DFT results

We ran r2SCAN+rVV10 on CH3 adsorbed on bare W(110) (coverage 0.88 per nm², intact) and found that its surface preparation energy (distortion to the adsorption geometry) is 0.06 eV, its adsorbate distortion energy is 0.62 eV, its adsorbate-surface interaction energy E_int at the adsorbed geometry is -3.43 eV, its nonlocal correlation contribution to the adsorption energy (dispersion) is -0.21 eV, its zero-point energy change upon adsorption (ΔZPE) is 0.10 eV and its maximum harmonic frequency of the adsorbate is 2843 cm^-1. When CH₃F on 1 ML H-capped Si(111) (one H atop each top Si) (molecular adsorption, coverage 0.87 nm⁻²) is calculated with r2SCAN+rVV10, the surface preparation energy (distortion to the adsorption geometry) is 0.01 eV, the adsorbate distortion energy is 0.00 eV, the adsorbate-surface interaction energy E_int at the adsorbed geometry is -0.16 eV, the nonlocal correlation contribution to the adsorption energy (dispersion) is -0.10 eV, the zero-point energy change upon adsorption (ΔZPE) is 0.02 eV and the maximum harmonic frequency of the adsorbate is 3112 cm^-1. We ran r2SCAN+rVV10 on 3-hexyne adsorbed on amorphous SiO2 with 4.1 Si-CH3 per nm² (molecular adsorption, coverage 0.69 nm⁻²) (remark: one small patch, and a learned potential made the glass; at best metastable, as a reacted form is lower in r2SCAN+rVV10) and found that its surface preparation energy (distortion to the adsorption geometry) is 0.01 eV, its adsorbate distortion energy is 0.00 eV, its adsorbate-surface interaction energy E_int at the adsorbed geometry is -0.67 eV and its nonlocal correlation contribution to the adsorption energy (dispersion) is -0.41 eV. When C₂H₄ on the fully Si–OH terminated 4H-SiC(0001) surface (molecular adsorption, coverage 1.02 nm⁻²) is calculated with r2SCAN+rVV10 (remark: an idealized termination), the surface preparation energy (distortion to the adsorption geometry) is 0.02 eV, the adsorbate distortion energy is 0.00 eV, the adsorbate-surface interaction energy E_int at the adsorbed geometry is -0.24 eV, the nonlocal correlation contribution to the adsorption energy (dispersion) is -0.13 eV, the zero-point energy change upon adsorption (ΔZPE) is 0.03 eV and the maximum harmonic frequency of the adsorbate is 3220 cm^-1. When N₂(ads) on a-HfO₂, OH site density 6.7 /nm² (molecular adsorption, coverage 0.84 nm⁻²) is calculated with r2SCAN+rVV10 (remark: one small patch, and a learned potential made the glass), the surface preparation energy (distortion to the adsorption geometry) is 0.02 eV, the adsorbate distortion energy is 0.00 eV, the adsorbate-surface interaction energy E_int at the adsorbed geometry is -0.33 eV, the nonlocal correlation contribution to the adsorption energy (dispersion) is -0.16 eV, the zero-point energy change upon adsorption (ΔZPE) is 0.03 eV and the maximum harmonic frequency of the adsorbate is 2422 cm^-1. When SiH3(NMe2) adsorbed on bare NiAl(110) (coverage 1.08 per nm², intact) is calculated with r2SCAN+rVV10, the surface preparation energy (distortion to the adsorption geometry) is 0.53 eV, the adsorbate distortion energy is 2.10 eV, the adsorbate-surface interaction energy E_int at the adsorbed geometry is -4.60 eV and the nonlocal correlation contribution to the adsorption energy (dispersion) is -0.47 eV. When AlEt3 adsorbed on a free monolayer of WSe2 (coverage 0.66 per nm², intact) is calculated with r2SCAN+rVV10, the surface preparation energy (distortion to the adsorption geometry) is 0.00 eV, the adsorbate distortion energy is 0.06 eV, the adsorbate-surface interaction energy E_int at the adsorbed geometry is -0.81 eV and the nonlocal correlation contribution to the adsorption energy (dispersion) is -0.52 eV. When benzaldehyde adsorbed on TiN(111), with a full layer of O in the places of the next N, and H on one O in three (molecular adsorption, coverage 1.08 nm⁻²) is calculated with r2SCAN+rVV10 (remark: an idealized termination; a bond of the surface opens), the surface preparation energy (distortion to the adsorption geometry) is 3.02 eV, the adsorbate distortion energy is 1.15 eV, the adsorbate-surface interaction energy E_int at the adsorbed geometry is -5.21 eV and the nonlocal correlation contribution to the adsorption energy (dispersion) is -0.36 eV.